Formula, Symmetry, Theory, Magnetic moment [μB per atom]
Ag3AsO4, No. 121, r2SCAN meta-GGA, 0.00